Computed values

Within r2SCAN, Np2Pt2Bi in P4/mbm is found to have a crystal density of 15.00 g/cm³, a decomposition energy (negative if stable) of 13 meV/atom, a cohesive energy of 5.43 eV/atom and a total density of states (TDOS) at EF of 0.39 per eV per atom.

Within r2SCAN, W2Cr3O15 in I-4 is found to have a crystal density of 3.48 g/cm³, a decomposition energy (negative if stable) of 59 meV/atom and a cohesive energy of 5.32 eV/atom.

Within r2SCAN, BeC2 in P6/mmm is found to have a crystal density of 1.45 g/cm³, a decomposition energy (negative if stable) of 525 meV/atom, a cohesive energy of 5.96 eV/atom and a total density of states (TDOS) at EF of 0.13 per eV per atom.

Within r2SCAN+rVV10, Ge2SiS6 in I212121 is found to have a crystal density of 2.97 g/cm³, a decomposition energy (negative if stable) of 2 meV/atom and a cohesive energy of 4.00 eV/atom.

BiZn2Au in P21/m was studied in r2SCAN+rVV10, where its crystal density equals 11.02 g/cm³, its decomposition energy (negative if stable) equals 28 meV/atom, its cohesive energy equals 2.55 eV/atom and its total density of states (TDOS) at EF equals 0.24 per eV per atom.

V3NaO6 in P-6 was studied in r2SCAN, where its crystal density equals 4.38 g/cm³, its decomposition energy (negative if stable) equals 78 meV/atom, its cohesive energy equals 5.74 eV/atom and its total density of states (TDOS) at EF equals 0.24 per eV per atom.

SnGaInGe2Te in Pmma was studied in r2SCAN+rVV10, where its crystal density equals 5.50 g/cm³, its decomposition energy (negative if stable) equals 46 meV/atom, its cohesive energy equals 3.40 eV/atom and its total density of states (TDOS) at EF equals 0.06 per eV per atom.

V2LaRaO6 in P4/nmm was studied in r2SCAN+U, where its crystal density equals 7.50 g/cm³ and its decomposition energy (negative if stable) equals 38 meV/atom.